Calculated properties

Ba2Mg5Pb3 in P-4m2, elements: metals; r2SCAN; energy of the cheapest swap of two unlike atoms 0.15 eV
Ga2GeSe in I-42d, elements: metals; r2SCAN; energy of the cheapest swap of two unlike atoms 1.16 eV
rhombohedral MgHfO3 in R3c; r2SCAN; energy of the cheapest swap of two unlike atoms 0.96 eV
Ba2Al7Si in P-4m2; r2SCAN; energy of the cheapest swap of two unlike atoms -0.31 eV
monoclinic Pt5Ge in C2/m; r2SCAN; energy of the cheapest swap of two unlike atoms 1.19 eV
NdMn2Si2 in I4/mmm; r2SCAN; energy of the cheapest swap of two unlike atoms 2.25 eV
monoclinic Cu2HgSnTeSe3 in Cm; r2SCAN; energy of the cheapest swap of two unlike atoms 0.15 eV
tetragonal Tb2MgGe2 in P4/mbm, elements: metals; PBEsol; energy of the cheapest swap of two unlike atoms 2.03 eV
orthorhombic Ho3NiSi2 in Pnma, elements: metals; r2SCAN; energy of the cheapest swap of two unlike atoms 1.29 eV
cubic ThBi in Pm-3m; r2SCAN; energy of the cheapest swap of two unlike atoms 2.38 eV
Ag2ZnIn2S5 in Cm; r²SCAN+rVV10; energy of the cheapest swap of two unlike atoms 0.05 eV
monoclinic Cu2CdGeTe2Se2 in C2; r2SCAN; energy of the cheapest swap of two unlike atoms 0.26 eV